According to PBEsol on rescaled r²SCAN geometries, O bound to the Si vacancy in pentatitanium trisilicide in #193 (relative to the defect-free crystal, O adjacent to 3 Ti, H2O as O source and H2 as by-product, pure Si as reservoir for the removed Si) (remark: not checked against measurements; a site further from the vacancy may bind it more) has a solution energy E_sol excluding zero-point energy of 1.93 eV and a heat of solution with the ZPE correction calculated in r2SCAN of 1.69 eV. At the TASK on r²SCAN geometries level, SiGe (space group F-43m) doped with Ga to 1.5×10²¹ cm⁻³ (6.25% substitution of Ge) (ordered-alloy model without spin-orbit coupling, periodic arrangement of neutral dopant atoms, undoped bulk r2SCAN cell dimensions) (remark: not checked against measurements) shows a rigid-band E_V − E_F of the undoped host at the same hole density of 0.501 eV and a Fermi-level density of states N(E_F) for the same number of holes in rigid host bands of 5e+21 per eV per cm³. At the transition-state theory on HSE06-D3(BJ)//r²SCAN+rVV10 level, butyl(dimethylamino)dimethylsilane adsorbed on a-SiO2 with an OH site density of 4.1 sites/nm² (1.45 nm² supercell, gas pressure 10 Pa) (remark: not checked against measurements; one patch of a glass that a learned potential made; the slab has a lower form) shows a log10 of the equilibrium fractional coverage by the intact molecule at 250 °C, ignoring reactions of -3.6. At the optB88-vdW//rev-vdW-DF2 level, the conversion of surface-bound RuCl4 and AlH2 into surface-bound AlH2Cl and RuCl3 on Ru(0001) (remark: the same calculation in rev-vdW-DF2 missed its lab check; further bonds break past the saddle) shows an activation barrier with respect to the separately adsorbed reactants of 0.39 eV. According to r²SCAN+rVV10, the O_i defect in indium(III) phosphide has a net atomic charge of O from Bader analysis, defect charge state 0 of -1.47 e. According to hybrid DFT (HSE06), the (N_O + H_i) complex in rutile stannic oxide in #136 (charge +1, spin 1/2, about Cs symmetry, nucleus: Sn with 5 O at 2.03 to 2.07 Å and 1 N at 2.13 Å, 2.13 Å from the atom with the most spin) (remark: a lower, rearranged state exists) has a Voronoi atomic spin population ρ of -0.005 electrons, a l = 0 projected spin population in the atom's PAW sphere of -0.006 electrons, a local p-channel spin population (PAW-sphere projection) of -0.008 electrons, a d contribution to the site's PAW-sphere spin magnetisation of 0.001 electrons and a N_f↑ − N_f↓ in the atom's PAW sphere of 0.003 electrons. At the PBEsol on HSE06 geometries level, interstitial F next to interstitial O in diamond cubic Si in Fd-3m (charge 0, spin 1/2, about Cs symmetry, nucleus: F with 1 Si at 1.63 Å, part of the defect, 2.4 Å from the atom with the most spin) (remark: this charge is never the stable one) shows a Voronoi atomic spin population ρ of 0.024 electrons. At the ωB97M-V//ωB97X-D3(BJ) level, gaseous HfCl2(NH2) (name: amidodichlorohafnium) shows a weight of Hf-centered 5d orbitals in the relaxed anion's excess-electron orbital of 49 %, a weight of Hf-centered 6s orbitals in the relaxed anion's excess-electron orbital of 42 %, an excess-electron orbital weight outside the occupied free-atom shells (relaxed anion) of 6 % and a root-mean-square radius of the excess electron's orbital at the optimized anion geometry of 2.1 Å.